At the r2SCAN level, the Y-Ni-Zn compound Y₂NiZn (space group No. 123) shows a density of electronic states g(E) within roughly 0.2 eV on either side of the Fermi level of 0.588 states/eV per atom and a mean Fermi velocity ⟨v_F⟩ of 4.893 10⁵ m/s.
At the r2SCAN+rVV10 level, Ru2NiCu (space group P4/mmm) shows an E_f of 0.3 eV/atom.
At the PBEsol level, neutral Nb on the As site in TiNbCAs (space group No. 164) (32-atom simulation cell) shows a density of electronic states g(E) within roughly 0.4 eV on either side of the Fermi level of 0.377 states/eV per atom.
According to HSE06, a neutral Au vacancy defect in YAuSi (yttrium gold silicide) (space group No. 186) (24-atom supercell, referenced to the pure elements) (remark: doubtful: it includes the strain energy of another functional's geometry) has an energy of formation of 2.0 eV.